{"compound": "amorphous SiO2 with 4.1 OH per nm²", "system": "MoO2Cl2 adsorbed on a full inhibitor layer of pyridine (bound by pyridine → pyridine*; 2.1 per nm²), 1.45 nm² cell", "method": "r2SCAN+rVV10", "remark": "not checked against measurements; one patch of a glass that a learned potential made; the slab has a lower form", "adsorption energy for molecular (undissociated) adsorption, negative if favorable [eV]": -1.15}
{"compound": "single Ta atom adsorbed on clean TaC(100)", "method": "RPBE", "remark": "the same calculation in r2SCAN+rVV10 missed its lab check on metal adatoms", "atomic adsorption energy with respect to the isolated atom (negative means binding) [eV]": -4.655}
{"compound": "conversion of surface-bound cyclo[CCH2CH2CHCHCH2CH2CH] to cyclo[CCH2CH2CCHCH2CH2CH] by O adatoms, with OH* as co-product, on Ir(211)", "method": "harmonic transition-state theory on RPBE//rev-vdW-DF2", "log10 of the forward rate coefficient in s⁻¹ per surface site at 200 °C, for unit coverages of the reactants": -4.7, "log10 of the forward rate coefficient in s⁻¹ per surface site at 300 °C, for unit coverages of the reactants": -1.6, "log10 of the forward rate coefficient in s⁻¹ per surface site at 400 °C, for unit coverages of the reactants": 0.6, "log10 of the reverse rate constant in s⁻¹ at 300 °C, per site at unit coverages": -1.2}
{"compound": "amorphous SiO2 with one OH group per six Si atoms (Si36O75H6 model)", "system": "reaction Si-OH + HCl → Si-Cl + H2O of one molecule with one Si-OH bond, minimum from a search over such bonds", "method": "r2SCAN+rVV10", "remark": "barely checked against measurements; the glass is a bond-switching model; probably about 0.2 eV too low, to judge by coupled cluster on molecules", "barrier height ΔE‡ relative to the infinitely separated molecule and glass [eV]": 0.59}
{"compound": "hydroxylated bixbyite In2O3(111), with 3.4 bridging OH per nm²", "system": "C atom (in C9H24HfN3; bonded to 3 H and C; one of 3 alike) of the adsorbed product of the step O-H* + Hf(NEtMe)4 → O-Hf(NEtMe)3* + HNEtMe, coverage 0.56 per nm²", "method": "PBEsol ΔSCF on r2SCAN+rVV10 geometries", "remark": "its lab check passed, but had no case like this; the product may have lower forms", "C 1s XPS peak position on a binding-energy scale zeroed at the adsorbate-free surface's vacuum level and calibrated with one measured line [eV]": 288.78}
{"compound": "zinc-blende phase of AlN in which beryllium substitution for 6.25% of the cations is compensated by vacancies on 2.08% of the nitrogen sublattice", "system": "relaxed lattice parameters and positions (zero stress), one Al45Be3N47 SQS, no configurational averaging", "method": "HSE06 on r2SCAN+rVV10 geometries", "remark": "this method missed its lab check", "calculated band gap Eg (counting any defect levels) [eV]": 2.88}
{"compound": "gas-phase AlH(OSiH3) fragmentation yielding AlH and SiH3O", "method": "B2GP-PLYP-D3(BJ)//ωB97X-D3(BJ)", "remark": "not checked against measurements", "BDE(0 K) [eV]": 4.43}
{"compound": "fluorinated anatase TiO2 (101) slab with 10.3 F atoms per square nanometre", "system": "reaction TiCl* + 3 F* → Ti vacancy + TiF3Cl(g) at a top Ti atom (originally bonded to 4 O and 2 F), in-plane supercell area: 1.16 nm2", "method": "rev-vdW-DF2//r2SCAN+rVV10", "remark": "not checked against measurements", "energy required for desorption of the etch product [eV]": 2.92}